First-principles data

compound & space group & case & theory & remark & result \\
\hline
Pt$_2$CoCr & P4/mmm & - & PBEsol+DMFT & - & highest long-lived on-site d-electron moment in the paramagnetic (PM) phase 2.782 Bohr magnetons; largest equal-time local magnetic moment of any d shell 3.255 Bohr magnetons \\
(1 1 0) ZnAu$_2$Mn surface & Fm$\bar{3}$m & 4.4 Å slab & PBEsol+DMFT & - & highest long-lived on-site d-electron moment in the paramagnetic (PM) phase 3.936 Bohr magnetons; largest equal-time local magnetic moment of any d shell 3.994 Bohr magnetons \\
Co$_2$Mn$_3$ & - & (001) thin film, ~9 Å slab cut parallel to the {11-21} planes of the hexagonal parent structure & PBEsol+DMFT & - & highest long-lived on-site d-electron moment in the paramagnetic (PM) phase 3.508 Bohr magnetons; largest equal-time local magnetic moment of any d shell 3.674 Bohr magnetons \\
NbAsTe & C2/m & - & PBEsol+DMFT & - & highest long-lived on-site d-electron moment in the paramagnetic (PM) phase 0.134 Bohr magnetons; largest equal-time local magnetic moment of any d shell 1.723 Bohr magnetons; quasiparticle mass renormalization 1.074 \\
NiBa$_3$O$_4$ & R$\bar{3}$c & - & PBEsol+DMFT & - & highest long-lived on-site d-electron moment in the paramagnetic (PM) phase 1.881 Bohr magnetons; largest equal-time local magnetic moment of any d shell 1.925 Bohr magnetons \\
Ti3Cr2C2N3 & R-3m & neutral N vacancy (next to 3 Cr and 3 Ti), 40-atom cell & PBEsol+DMFT & - & highest long-lived on-site d-electron moment in the paramagnetic (PM) phase 2.060 Bohr magnetons; largest equal-time local magnetic moment of any d shell 2.616 Bohr magnetons \\
MnS$_2$ & P6$_3$mc & - & PBEsol+DMFT & - & highest long-lived on-site d-electron moment in the paramagnetic (PM) phase 2.819 Bohr magnetons; largest equal-time local magnetic moment of any d shell 3.109 Bohr magnetons \\
Hf6VZn5 & Cmmm & (010) surface, 13.9 Å film & PBEsol+DMFT & - & highest long-lived on-site d-electron moment in the paramagnetic (PM) phase 0.474 Bohr magnetons; largest equal-time local magnetic moment of any d shell 1.886 Bohr magnetons; quasiparticle mass renormalization 1.084 \\
(1 0 0) ZnNi$_2$Co surface & I4/mmm & 5.3 Å slab & PBEsol+DMFT & - & highest long-lived on-site d-electron moment in the paramagnetic (PM) phase 1.758 Bohr magnetons; largest equal-time local magnetic moment of any d shell 1.902 Bohr magnetons \\
NiIr$_4$ & I4/m & - & PBEsol+DMFT & - & highest long-lived on-site d-electron moment in the paramagnetic (PM) phase 0.181 Bohr magnetons; largest equal-time local magnetic moment of any d shell 1.064 Bohr magnetons; quasiparticle mass renormalization 1.180 \\
AuPdO$_2$ & P6$_3$/mmc & - & PBEsol+DMFT & - & highest long-lived on-site d-electron moment in the paramagnetic (PM) phase 0.660 Bohr magnetons; largest equal-time local magnetic moment of any d shell 1.298 Bohr magnetons \\
H$_2$FePO$_5$ & C2/c & - & PBEsol+DMFT & not the ground state & highest long-lived on-site d-electron moment in the paramagnetic (PM) phase 4.733 Bohr magnetons; largest equal-time local magnetic moment of any d shell 4.757 Bohr magnetons \\